compound & space group & case & method & remark & result \\
\hline
initially bare Ge(100), with buckled dimers (p(2×2)), then modified (added HF: 0.8 per nm²) & - & recoil ejection of F from the surface, kick along the outward normal to the F atom, which has 1 F-Ge bond to the surface and is outermost, 1.28 nm² cell at 0 K & RPBE on r2SCAN geometries & the same calculation in r2SCAN missed its lab check on differences between elements' cohesive energies & energy cost of removing a neutral fluorine atom with all atomic positions fixed 4.69 eV \\
gaseous Ti(OMe)4(AsH3) & - & name: (arsine)tetramethoxotitanium & binary-encounter-Bethe (BEB) theory on Hartree-Fock orbitals with an ωB97M-V threshold & not checked against measurements & total electron ionization cross section at 70 eV 24.6 Å²; total electron ionization cross section at 100 eV 24.4 Å²; total electron ionization cross section at 200 eV 20.0 Å²; total electron ionization cross section at 500 eV 12.0 Å²; total electron ionization cross section at 1000 eV 7.35 Å² \\
amorphous In-Ga oxide (In:Ga = 1:2) & - & O atom (bonded to 1 In and 2 Ga; 2.32 Å from the defect) at interstitial H (charge -1; as H on metal; nearest metals Ga at 1.6 Å, In at 2.1 Å, Ga at 2.8 Å, Ga at 2.8 Å and Ga at 2.8 Å) & HSE06 on r2SCAN geometries & such values missed their lab check; a learned potential made the glass; usually not the lowest form at this charge & ¹⁷O QCC (C_Q) 5.03 MHz \\
monoclinic As$_{2}$Se$_{3}$ & - & Ir substitutional on As, Wyckoff position 4e, coordinated by 3 Se at 2.43 Å on average & HSE06 & a lower state may be missing; spin-orbit coupling matters here, and is left out; less sure for a partly filled d or f shell; a charge may not be stable & (2+/+) charge transition level above the VBM 0.15 eV; (2+/+) charge transition level below the CBM 1.89 eV; (+/0) charge transition level above the VBM 0.21 eV; (+/0) charge transition level below the CBM 1.83 eV; (2-/3-) charge transition level above the VBM 1.93 eV; (2-/3-) charge transition level below the CBM 0.10 eV \\
Ni1 Si1 & Pnma, orthorhombic & randomly placed S atoms on Si sites, defect-to-lattice-site ratio 3.1:100, corresponding to 6% of the silicon positions & LDA on PBEsol geometries & - & N(E$_{F}$) 0.32 states/(eV atom) \\
amorphous In-Zn oxide (In:Zn = 5:1) & - & O atom (bonded to 4 In; 3.13 Å from the defect) at interstitial H (charge -1; as H on metal; nearest metals In at 1.8 Å, In at 1.9 Å, In at 2.1 Å, Zn at 3.1 Å and In at 3.4 Å) & r2SCAN & such values missed their lab check; a learned potential made the glass; the structure isn't a minimum in HSE06; usually not the lowest form at this charge & ¹⁷O QCC (C_Q) 2.44 MHz; η (EFG) 0.60 \\
Al3 Ga1 P4 & P$\bar{4}$3m, cubic & B interstitial, ordered alloy & G₀W₀@r2SCAN + r2SCAN relaxation energies & a lower state may be missing; a charge may not be stable; not converged with the cell's size; not checked against measurements & (+/0) charge transition level above the VBM 1.94 eV; (0/-) charge transition level above the VBM 2.09 eV \\
the third transition state in the aqueous cleavage of the Si-Si bond of SiF3-SiH3 (a cluster model of silicon) by F⁻ with NH4⁺ & - & 3 further explicit waters, etchant at 1 mol/L, its parts already together, associative path; at this point: Si-Si breaks & ωB97M-V/SMD//B3LYP-D4 & - & bond order (Wiberg) of the Si–Si linkage to the departing fragment 0.06; intrinsic atomic orbital (IAO) charge on the Si center 2.06 e; charge of the departing Si atom in the intrinsic atomic orbital basis -0.27 e \\
amorphous oxide with a metal composition of In:Ga:Zn = 1:4:1 & - & O atom (bonded to 2 Ga and 1 Zn; 3.90 Å from the defect) at interstitial H (charge -1; as a hydroxyl; nearest metals Ga at 2.3 Å, Ga at 2.4 Å, Ga at 2.6 Å, Ga at 2.7 Å and Ga at 2.8 Å) & HSE06 on r2SCAN geometries & such values missed their lab check; a learned potential made the glass; metals trap two of the electrons, and in HSE06 such forms are almost never as stable as charge +1; includes a lasting rearrangement of the glass & ¹⁷O QCC (C_Q) 5.83 MHz \\
Cl_S in free-standing monolayer penta-PdS$_{2}$ & - & - & dielectric-dependent range-separated hybrid r2SCAN & a charge is only barely stable; such values missed their lab check & (+/0) charge transition level above the VBM 0.11 eV; (+/0) charge transition level below the CBM 2.65 eV; absolute (+1/0) transition level (vacuum level = 0) -6.42 eV \\
polar orthorhombic (Pca21) Hf$_{0.5}$Zr$_{0.5}$O$_{2}$ with Sr on 6.25% of the cation sites and compensating vacancies on 3.12% of the O sites & - & (001)-oriented film at 0% biaxial strain, single Hf$_{15}$Zr$_{15}$Sr$_{2}$O$_{62}$ special quasirandom structure, lowest unconstrained polarization-switching path found for 32 formula units & LDA & not checked against measurements & ferroelectric switching barrier 24.9 meV per formula unit \\
Pt on Si's site near the interface of pseudomorphic Si0.75Ge0.25 on Si(001) & - & 1.9 Å into the Si from interface 1, at a site bonded to 4 Si & HSE06 & one site in one model & trap energy E$_{T}$ − E$_{v}$ in Si$_{0.75}$Ge$_{0.25}$ band-edge reference, vertical transition +1 → 0 0.19 eV; ionic relaxation energy in charge state 0 after a vertical transition from charge state +1 0.16 eV; trap energy E$_{T}$ − E$_{v}$ in Si$_{0.75}$Ge$_{0.25}$ band-edge reference, vertical transition 0 → +1 -0.11 eV; ionic relaxation energy in charge state +1 after a vertical transition from charge state 0 0.14 eV; configuration-coordinate difference ΔQ between the +1 and 0 charge states 2.4 amu^½ Å \\
CH3CH(CH3)OH adsorbed on Mo(110) precovered with 1.1 PhMe per nm² & - & slab cell with a surface area of 1.75 nm² & r2SCAN+rVV10//rev-vdW-DF2 & the same calculation in rev-vdW-DF2 missed its lab check on clean surfaces; the clean surface's cell may differ in width & adsorption energy relative to that on the clean surface (positive = destabilized) 0.17 eV \\
clean wurtzite ZnO(10$\bar{1}$0) & - & N atom (in C6H18N3Zr; bonded to 2 C and Zr, and to Zn of the surface; one of 2 alike) of the adsorbed product of the step Zr(NMe2)4 → Zr(NMe2)3* + NMe2*, areal coverage of 0.75 per square nanometer & PBEsol ΔSCF on r2SCAN+rVV10 geometries & not checked against measurements; the product may have lower forms & N 1s CLS (reference: N coordinated to 2 C and 1 Zr in a free Zr(NMe2)4 molecule) 0.85 eV \\
hydroxylated rutile SnO2(110), with 4.7 terminal OH and 4.7 bridging OH per nm² & - & reaction O-Ga(NMe2)2* + H2O → O-Ga(NMe2)(OH)* + HNMe2 (co-reactant's ligand exchange; following O-H* + Ga(NMe2)3 → O-Ga(NMe2)2* + HNMe2; the grafted Ga is bonded to one O and one OH of the surface), 1.29 nm² cell & r2SCAN+rVV10 & sensitive to the slab's thickness; the reference surface relaxed to a lower form; the starting surface has a lower form; the surface rearranged as it relaxed & Bader charge on the reacting Ga atom in the transition state 1.80 e; Bader charge on the reacting N atom in the transition state -1.21 e \\
bilayer of GaSe-type Ga2SSe (Se-Ga-Ga-S from the bottom) on GaSe with its upper layer shifted 7/12 of the cell's long diagonal from AbbA AccA stacking & - & sites lettered from the bottom, anions in capitals, strained to a common lattice, AbbA BaaB is at 1/3 & r2SCAN+rVV10 & not checked against measurements & relative energy with respect to AbbA BaaB stacking 10.33 meV per unit cell; interlayer spacing d (between the facing atomic planes) 3.383 Å; electrostatic potential jump from the vacuum below to the vacuum above -221.6 mV \\
the reaction Ru(CO)5* → Ru(CO)4* + CO* on Ru(0001) & - & - & harmonic transition-state theory on rev-vdW-DF2 & this method missed its lab check on barriers; it probably has a faster way to split & log₁₀ of the surface reaction probability per collision from the gas phase at 300 °C 0.0 \\
pristine rhodium (111) substrate & - & surface Rh atom (bonded to 9 Rh, and to Al of the adsorbate; level with the adsorbate-free surface's top heavy atom) beside the adsorbed product of the step AlMe3 → AlMe2* + Me*, areal coverage of 1.01 per square nanometer & r2SCAN+rVV10 & the product may have lower forms & min. Rh-Rh bond distance 2.63 Å; length of the longest rhodium–rhodium bond 2.80 Å; bond length between surface Rh and adsorbate Al 2.40 Å \\
pristine platinum (111) substrate & - & surface Pt atom (bonded to H and 9 Pt, and to 2 B of the adsorbate; 0.2 Å above the adsorbate-free surface's top heavy atom) beside reacted B2H6 (split into B2H3 (on Pt) and 3 × H (on Pt)), areal coverage of 0.94 per square nanometer & r2SCAN+rVV10 & other products may be lower & bond length d(Pt-H) 1.91 Å; min. Pt-Pt bond distance 2.77 Å; length of the longest platinum–platinum bond 2.91 Å; bond length between surface Pt and adsorbate B 2.13 Å \\
pristine Ir(111) slab & - & band of the symmetric C-H stretch of CH3 bonded to Ir (one mode per cell) at the reacting site after the step SiMe3* → SiMe2* + Me* (earlier: SiMe3(NMe2) dissociates at its bond to NMe2), 1.0 nm² per periodic cell & r2SCAN+rVV10 & such values missed their lab check in r2SCAN+rVV10; the product may have lower forms & band position (harmonic approximation) 2993 cm-1; anharmonic wavenumber estimated from a Morse potential 2859 cm-1; ω$_{harm}$ (D in place of H) 2140 cm-1 \\
cubic diamond (C) & - & Sb at a substitutional site, charge 0, spin 1/2, about C3v symmetry, nucleus: C with 4 C at 1.53 to 1.55 Å, 4.39 Å from the atom with the most spin, mean of 3 alike & r2SCAN on HSE06 geometries & the cell is far too small for this state; in a test radical the isotropic part was over 25% off the all-electron value & ¹³C isotropic hyperfine parameter a$_{iso}$ 39.7 MHz; dipolar part of the ¹³C hyperfine interaction, (A∥ − A$_{iso}$)/2 0.54 MHz \\
Al3 Ta1 & I4/mmm, tetragonal & TiAl3-type (D022) structure, pulled in tension along [001] under a constant hydrostatic tension of 2 GPa, other stresses allowed to relax, stress and strain zeroed at the hydrostatic state & RPBE & not checked against measurements; in r2SCAN an instability sets in before the peak & theoretical tensile strength, taken at the first true-stress peak 26.0 GPa; engineering tensile strain at peak stress 22.5 % \\
indium gallium oxide (amorphous, 2 In per 1 Ga) & - & O atom (bonded to 4 In at 2.13 to 2.27 Å), quenched sample no. 3, free of defects & LAK on r2SCAN geometries & such values missed their lab check; a learned potential made the glass; the sign means little, as η is near 1 & ¹⁷O QCC (C_Q) 2.69 MHz \\
the gas-phase ligand exchange Pt(MeCp)(CH3)3 + Al(C2H5)3 → Pt(C2H5)(MeCp)(CH3)2 + Al(C2H5)2(CH3) & - & - & ωB97X-D3(BJ) & - & change in entropy from reactants to products at 298 K and 1 bar 2.8 J/(mol K); zero-point energy difference (products minus reactants) 0.4 kJ/mol \\
c-Si & - & Te at a substitutional site neighboring In at a substitutional site, total magnetization (μB): 0 for q = +1, 1 for q = 0 & HISS & depends on the cell's size & configuration-coordinate difference ΔQ between the q = +1 and q = 0 equilibrium geometries 1.11 amu^½ Å; largest atomic displacement between the +1 and 0 charge states 0.06 Å \\
Cl1 Na1 & Fm$\bar{3}$m, cubic & under [110] uniaxial tensile stress & r2SCAN & - & transverse strain along [001] at 15% tensile strain -2.3 %; transverse strain along [001] at 17.5% tensile strain -2.8 %; transverse strain along [001] at 18.1% tensile strain -2.9 %; transverse strain along [001] at 18.8% tensile strain -3.0 %; transverse strain along [001] at 20% tensile strain -3.3 % \\
(001) facet of SnF$_{4}$ & - & reaction Sn(NMe2)2* + F* + HNMe2(g) → Sn(NMe2)3* + HF(g) at a top Sn atom (originally bonded to 6 F), 1.65 nm² slab cell & r2SCAN+rVV10 & not checked against measurements; a state may be metastable & reaction energy of the ligand's uptake 0.99 eV \\
gaseous ScCp & - & name: (cyclopentadienyl)scandium & binary-encounter-Bethe (BEB) theory on G0W0 levels//ωB97X-D3(BJ) & not checked against measurements & total electron ionization cross section at 8 eV 1.37 Å²; total electron ionization cross section at 10 eV 2.70 Å²; total electron ionization cross section at 12 eV 4.11 Å²; total electron ionization cross section at 15 eV 6.21 Å²; total electron ionization cross section at 20 eV 9.56 Å²; total electron ionization cross section at 30 eV 13.9 Å² \\
A-type La$_{2}$O$_{3}$ & - & Sr substitutional on La neighboring a Si substitutional on La, charge -2, atom: Sr with 7 O at 2.44 to 3.03 Å, part of the defect & r2SCAN & - & net Bader charge on Sr in the ground state 1.58 e \\
gas-phase protolysis MoHCp(CO)3 + N2H4 → MoH(NH2NH)(CO)3 + CpH & - & - & PW6B95-D3(BJ)//ωB97X-D3(BJ) & the same calculation in ωB97M-V missed its lab check on transition metals' reaction enthalpies & Δ$_{r}$H(298 K) 154.8 kJ/mol \\
gallium zinc oxide (amorphous, 5 Ga per 1 Zn) & - & O atom (bonded to 3 Ga; 3.05 Å from the defect) at an O vacancy holding two H (charge +2; as one H on metal and a hydroxyl; the missing O was bonded to 2 Ga and 1 Zn; nearest metals Ga at 1.8 Å, Ga at 2.1 Å, Zn at 2.5 Å, Ga at 2.9 Å and Ga at 3.1 Å) & r2SCAN & such values missed their lab check; a learned potential made the glass & ¹⁷O QCC (C_Q) 6.19 MHz; η (EFG) 0.22 \\
O vacancy near the interface of SiO$_{2}$ on Si$_{0.75}$Ge$_{0.25}$(001) strained to Si & - & 2.0 Å into the amorphous SiO2 from interface 1, total charge 0, reaction: Si-Si + NH3 → Si-NH2 + H-Si & RPBE & one path at one site in one model; an end point may not be fully relaxed; may include a change elsewhere in the stack; more than one step, with one saddle converged; not checked against measurements & E$_{TS}$ relative to neutral site + NH$_{3}$(g) 1.81 eV \\